DFT results

formula  space group  functional  result
Ga4RuCa  Pmma, #51  DFT (r2SCAN)  mean Bader atomic volume of calcium 13.9 Å³; mean Bader atomic volume of ruthenium 20.2 Å³; mean Bader atomic volume of gallium 18.9 Å³
RaPo  Fm-3m, #225  r2SCAN+rVV10  mean Bader atomic volume of radium 35.7 Å³; mean Bader atomic volume of polonium 63.5 Å³
Zn3AuPd6  P21/m, #11  DFT (r2SCAN)  mean Bader atomic volume of palladium 15.9 Å³; mean Bader atomic volume of gold 17.8 Å³; mean Bader atomic volume of zinc 10.9 Å³
CuLa8Ge5  I-4, #82  DFT (r2SCAN)  mean Bader atomic volume of lanthanum 25.3 Å³; mean Bader atomic volume of copper 30.9 Å³; mean Bader atomic volume of germanium 35.1 Å³